Simulation summary

With r²SCAN+rVV10, we obtain for TcFr<sub>2</sub>Br<sub>6</sub> in No. 225 a mean electron effective mass of 2.80 m_e.

Calculations on tetragonal Na<sub>3</sub>SbS<sub>4</sub> with r²SCAN yield a mean electron effective mass of 1.10 m_e.